Computed values

According to PET-OMAD-S+D3(BJ) (machine-learned potential), Al4AsB4P6Sb (space group Imm2) has an enthalpy of formation of -0.1 eV/atom.